DFT results

crystal; symmetry; method; result
IrAsSe; P213; r2SCAN shifted to the HSE06 gap; "refractive index extrapolated to infinite wavelength 3.73; electronic contribution to the dielectric constant 13.9; n(589 nm) 4.29; optical absorption edge at 1 μm⁻¹ (direct transitions only) 2.53 eV; calculated offset of the absorption onset above the band gap 0.41 eV; optical absorption edge at 10 μm⁻¹ (direct transitions only) 2.70 eV"
Zr6O; P-31c; DFT-r2SCAN; minimum zirconium–oxygen bond distance d_min 2.28 Å
InAg9Mg2La2; C222; DFT-r2SCAN; ΔH_f -0.27 eV atom⁻¹
GaBiSr2O6; P21/c; DFT-HSE06; "calculated lowest direct bandgap 2.00 eV; calculated E_g (with SOC) 2.00 eV; calculated spin-orbit-corrected direct band-gap energy 2.02 eV"
ZnCu3Zr2; P63/mmc; DFT-r2SCAN; "volume dependence of the magnetic moment, ∂ln m/∂ln V 3.00; bulk modulus B 119 GPa"
Cs4SeS; P4/mmm; r2SCAN+rVV10; "shear modulus G 5.5 GPa; E 14.8 GPa; transverse contraction ratio 0.34; density 3.86 g/cm^3; bulk modulus B 15.6 GPa; elastic anisotropy (universal index) 0.27"
Au7Sb; C2/m; DFT-r2SCAN; "real permittivity ε′ at 633 nm -15; imaginary part of the dielectric constant at a wavelength of 633 nm 17"
AlFe14Cr; P4/mmm; DFT-r2SCAN; "orbital-resolved DOS at E_F for Cr 3d (eV⁻¹ per Cr atom) 0.64; orbital-resolved DOS at E_F for Fe 3d (eV⁻¹ per Fe atom) 0.53; orbital-resolved DOS at E_F for Al 3p (eV⁻¹ per Al atom) 0.25"
GaInCa2; P4/mmm; DFT-r2SCAN; "CIE L* 83; color coordinate a* 7; b* coordinate in CIELAB colour space 9; CIE 1976 a,b chroma 11"
CuLaCaTe2Se; Cmcm; r2SCAN+rVV10 shifted to the HSE06 gap; "refractive index at 589 nm for light polarized along a 3.41; refractive index n_b at 589 nm 3.53; n (E ∥ c, λ = 589 nm) 3.38"
AmFeSrKO6; F-43m; r2SCAN+U; "electron effective mass m_n* (density of states) 5.7 m₀; conduction band effective density of states N_c at room temperature 3.4e+20 cm^-3; energy separation to the next conduction band of the same spin 0.60 eV; energy distance to the bottom of the conduction band of opposite spin 1.56 eV; hole mass 5.1 m₀; hole DOS effective mass 9.3 m₀"
K3NaV2O7; C2/m; DFT-r2SCAN; elastic modulus c46 -0.3 GPa
Am2OI3; C2/m; r2SCAN+rVV10; "I 5p PDOS per atom integrated over occupied states 5.1; occupied I 5p band centre relative to E_F -2.99 eV"
Y2Pd4Ga3Ge; P-4m2; DFT-r2SCAN; "Im ε_inter at ħω = 0.5 eV 86; Im ε_inter at ħω = 0.75 eV 65; Im ε_inter at ħω = 1 eV 42; Im ε_inter at ħω = 1.25 eV 27; Im ε_inter at ħω = 1.5 eV 21; Im ε_inter at ħω = 2 eV 12"
LiRbGeF6; P312; DFT-r2SCAN; mean atomic volume 15.4 Å³/atom
IrNiF6; P-31c; r2SCAN+U; electron effective mass 15.00 m₀
SrCu3Sn4O12; Im-3; DFT-r2SCAN; "O 2p PDOS per atom integrated over occupied states 5.1; O 2p-band center vs. VBM (occupied states) -3.12 eV"
Co3ZnF8; C222; r2SCAN+U; "bulk-to-shear modulus ratio 2.55; longitudinal speed of sound 4.63 km s⁻¹; S-wave velocity V_S 2.35 km s⁻¹; mean sound velocity v_m 2.63 km s⁻¹; Debye temperature 333 K; minimum lattice thermal conductivity 0.93 W/(m K)"
SrMg3(CO3)4; R32; DFT-r2SCAN; K_0 105 GPa
Na3Pa2ZrSe6; C2/m; DFT-r2SCAN; net magnetization 0.00 μB/atom
Ag2La13; P-1; DFT-r2SCAN; mean atomic volume 35.2 Å³/atom
HgSrK2Cl6; R3; r2SCAN+rVV10; calculated band gap 3.43 eV
In3Rh4Sc; I4/mmm; DFT-r2SCAN; "mean net atomic charge of Sc from Bader analysis 1.61 e; mean net atomic charge of Rh from Bader analysis -0.84 e; mean net atomic charge of In from Bader analysis 0.59 e"
C16H10Cl4O6Zn; P-1; r2SCAN+rVV10 shifted to the HSE06 gap; "optical absorption edge at 1 μm⁻¹ (direct transitions only) 4.56 eV; calculated offset of the absorption onset above the band gap 0.28 eV; optical absorption edge at 10 μm⁻¹ (direct transitions only) 4.74 eV; α at 589 nm (direct transitions only) 0.00 per μm; ideal PCE at 0.5 μm absorber thickness (direct transitions only) 0.0 %"